Simulation summary

CH3NH2(ads) → CH3(ads) + NH2(ads) on mixed-terminated (Al/Ru) RuAl(110) by RPBE//rev-vdW-DF2 (remark: not checked against measurements) => energy of reaction with all species adsorbed separately 0.10 eV